First-principles data

Crystal	Symmetry	Method	Highest polar longitudinal optical phonon frequency [cm⁻¹]
Ba2P7Br	P21/m, No. 11	r²SCAN and r²SCAN+rVV10	481